Simulation summary

| Formula | Symmetry | System | expt. | Method | Remark | Computed band gap [eV] |
|---|---|---|---|---|---|---|
| Mo3WS8 | P-6m2 | +3.38% shear strain between [1-100] and [0001] | - | HISS | - | 1.4 |
| Zn6S2TeSe3 | P1 | +1.5% uniaxial strain along [001], other dimensions held | - | DFT-PBEsol | - | 1.2 |
| GaCsAsH | P3m1 | - | - | GW (G0W0 from PBE) | - | 1.4 |
| NbSr2O4 | I4/mmm | +2% uniaxial strain along [110], other dimensions held | - | PBEsol+DMFT | - | 0.0 |
| InIr2Zr | I4/mmm | - | - | BLYP | - | 0.0 |
| MgBaN12 | F222 | - | - | r²SCAN+D4+SOC | - | 3.6 |
| orthorhombic SiS2 | Ibam | - | - | DFT (LDA) | doubtful: it relaxed to a cell whose proportions differ from the given one's by over 8% | 2.5 |
| Ni3RhZr8 | P422 | - | - | hybrid DFT (HSE06) | - | 0.0 |
| CdAs2 | I4122 | +1.6% uniaxial strain along [001] | unstrained CdAs2 (I4122): band gap = 1.0 eV (298 K) | r²SCAN50 | - | 3.0 |
| PtZr2Ti | Ama2 | on the lattice of TiNb2Pt | - | DFT (r2SCAN) | - | 0.0 |
| VO2 | P63mc | - | VO2 (phase not stated): band gap = 0.6 eV (insulating phase) | HSE06+D3(BJ) | doubtful | 1.1 |
| AlGa3P2Sb2 | Cmm2 | +3% uniaxial strain along [001] | - | B3LYP | - | 1.0 |